| Crystal | Space group | Case | Method | Result |
|---|---|---|---|---|
| RuRh5Al6 | Immm | (001) surface, 18.9 Å film | r2SCAN | ⟨dNN⟩ 2.546 angstrom; slab thickness d between the centres of the outermost atoms 16.83 angstrom; minimum distance between any two atoms 2.504 angstrom |
| Mn₂CoO₆ | P3̄1m | ultrathin sheet, number of layers: 1 | r2SCAN+D3(BJ) | ⟨dNN⟩ 1.880 angstrom; out-of-plane distance between the outermost atoms 1.895 angstrom; unit-cell edge length a 4.899 angstrom |